Calculations on Mg2SSe (space group I-42d) with PBE0 yield a calculated lowest direct band-gap energy E_dir of 4.630 eV.
With rVV10, we obtain for RaSrSTe (space group R3m) (in the unit cell of BaSrSTe) a calculated lowest direct band-gap energy E_dir of 1.954 eV.